Computed values

AlCl3 adsorbed on Si(100)-(2×1), with one NH2 and one H on each dimer, and every NH2 on the same side of the row (coverage 0.85 per nm², intact) was studied in ωB97M-V//r2SCAN+rVV10 (remark: not checked against measurements), where its adsorption energy (against half a free Al2Cl6 molecule) equals -1.47 eV.
The reaction GaCH3(g) → GaCH3* (adsorption of a growth species) on clean Ge(001)-2×1 (2.56 nm² cell) was studied in RPBE//r2SCAN+rVV10 (remark: not checked against measurements), where its adsorption energy (negative if bound) equals -1.26 eV.